magnesium zirconium oxide (Mg2Zr5O12) [P-1] by r²SCAN => cell volume per atom 11.7 Å³/atom
zirconium trisulphide [P21/m] by vdW-DF3-opt2 => cell volume per atom 20.6 Å³/atom
ZrRhP [Pnma] by r²SCAN => cell volume per atom 15.3 Å³/atom
B2Te3 [Imm2] by r2SCAN+rVV10 => cell volume per atom 22.4 Å³/atom
Cu3BeSe4 [I-42m] by r²SCAN => cell volume per atom 19.4 Å³/atom
AgAlSi3O8 [P-1] by r²SCAN => cell volume per atom 13.1 Å³/atom
barium actinium selenide (BaAc5Se8) [I-4] by r2SCAN+rVV10 => cell volume per atom 29.7 Å³/atom
magnesium gold germanide (Mg5Au4Ge) [C2/m] by r²SCAN => cell volume per atom 17.7 Å³/atom